Computed values

With PBEsol, we obtain for Cd2HgS2Te (P3m1) a bulk modulus B of 53 GPa.

Calculations on TaNb3P4 (Pmm2, no. 25) with PET-OMat-S (machine-learned potential) yield a bulk modulus B of 190 GPa.

With MACE-MPA-0+D3(BJ) (machine-learned potential), we obtain for MgSn3O4 (Amm2, no. 38) a bulk modulus B of 43 GPa.

With PET-MAD-S 1.6 (machine-learned potential), we obtain for TiVSi4 (F222, no. 22) a bulk modulus B of 152 GPa.

With PET-MAD-S 1.6+D3(BJ) (machine-learned potential), we obtain for Hf3ZrSn4S16 (P2/m) a bulk modulus B of 45 GPa.

Calculations on AlInGa4P4As2 (Cm, no. 8) with GFN1-xTB (tight binding) yield a bulk modulus B of 68 GPa.

Calculations on Hf4ZnSn (C2/m) with PET-OMat-S (machine-learned potential) yield a bulk modulus B of 105 GPa.

With PBEsol, we obtain for MgZnIn4O8 (F-43m) a bulk modulus B of 146 GPa.

Calculations on Lu2VAsO8 (I-4m2, no. 119) with r2SCAN yield a bulk modulus B of 151 GPa.

Calculations on MgFeF4 (Cmmm, no. 65) with PBEsol yield a bulk modulus B of 103 GPa.

Calculations on HfWC (P3m1, no. 156) with PBEsol yield a bulk modulus B of 251 GPa.

With SevenNet-l3i5 (machine-learned potential), we obtain for YVSi2 (Pmc21, no. 26) a bulk modulus B of 100 GPa.

Calculations on Bi4Se4I3Br (Pm) with PET-OMAD-S (machine-learned potential) yield a bulk modulus B of 15 GPa.

Calculations on Ga2AsBr (Pmn21, no. 31) with MACE-MPA-0 (machine-learned potential) (remark: doubtful: it relaxed to a cell whose proportions differ from the given one's by over 8%) yield a bulk modulus B of 22 GPa.

With EAM (force field), we obtain for Fe3CoPtNi (P3m1, no. 156) a bulk modulus B of 209 GPa.

With PET-OMat-S (machine-learned potential), we obtain for MnFe3 (R-3m, no. 166) a bulk modulus B of 27 GPa.

With PET-MAD-S 1.6+D3(BJ) (machine-learned potential), we obtain for In2SeS (R3m, no. 160) a bulk modulus B of 32 GPa.

With PET-OMAD-S (machine-learned potential), we obtain for RuPd (P4/mmm, no. 123) a bulk modulus B of 262 GPa.

With LDA, we obtain for ScAlSe3 (P3m1, no. 156) a bulk modulus B of 41 GPa.

With PET-OMat-S (machine-learned potential), we obtain for ScTi3N4 (Cmmm, no. 65) a bulk modulus B of 250 GPa.

With PBE, we obtain for La2NiSnO6 (P21/c, no. 14) a bulk modulus B of 140 GPa.

With PET-MAD-S 1.6 (machine-learned potential), we obtain for AlIn4As3Sb2 (Cm) a bulk modulus B of 52 GPa.

With PBEsol, we obtain for RuIr3O8 (Cmmm, no. 65) a bulk modulus B of 298 GPa.

With PBEsol, we obtain for Al3GaPAs2Sb (Cm) a bulk modulus B of 69 GPa.

With PET-MAD-S 1.6 (machine-learned potential), we obtain for PtPdTe4 (C2/m, no. 12) a bulk modulus B of 39 GPa.

With PET-OMat-S (machine-learned potential), we obtain for Ni2GeSi (P21, no. 4) a bulk modulus B of 144 GPa.

With PBE, we obtain for GaInSb2 (P3m1, no. 156) a bulk modulus B of 41 GPa.

Calculations on Hf6O (P-31c, no. 163) with SevenNet-0 (machine-learned potential) yield a bulk modulus B of 87 GPa.

Calculations on cubic perovskite strontium tin oxide with rigid-ion Morse (force field) yield a bulk modulus B of 155 GPa.

Calculations on Hf2CO (R-3m, no. 166) with MACE-MPA-0 (machine-learned potential) yield a bulk modulus B of 213 GPa.

Calculations on Sn2SeS3 (R-3m, no. 166) with SevenNet-l3i5 (machine-learned potential) yield a bulk modulus B of 33 GPa.

Calculations on Ta3CP2 (R32, no. 155) with PBEsol yield a bulk modulus B of 234 GPa.